Calculations on Hg1 S3 Zn2 in P61, No. 169 with r2SCAN, of the electrons alone, at long wavelengths yield a Δn of 0.013 and a refr. index of 2.501.

With r2SCAN+rVV10, we obtain for CuPO2F2 in Cmcm a mass density of 3.24 g cm⁻³ and an atomization energy per atom of 4.58 eV/atom.

Calculations on Cl3 Cs1 in R-3m, No. 166 with r2SCAN+rVV10 yield a cell volume per atom of 30.6 Å^3/atom.

With r2SCAN, from the Fermi surface, we obtain for Si5 Te3 Th6 in R-3m, No. 166 an average plasma frequency of 3.91 eV.

With r2SCAN, for the best-conducting or the mean polarisation, we obtain for Ba2 O4 Pd1 in I4/mmm, No. 139 a ħω at interband Im ε = 1 (best-conducting or mean polarization) of 0.42 eV.

Calculations on Au1 Na1 Te1 in Pnma, No. 62 with r2SCAN+rVV10 yield a mass density of 7.02 g cm⁻³, an E_compound − E_competing phases of 26 meV/atom and an atomization energy per atom of 3.04 eV/atom.

Calculations on YPtP in P-6m2 with PBEsol with the coupling to phonons yield a Sommerfeld coefficient of 4.05 mJ/(mol K²).

With r²SCAN, we obtain for K2 O2 Zn1 in Ibam, No. 72 (remark: with a line 88% as strong at 249 cm⁻¹) a Raman shift of the most intense peak of 334 cm-1.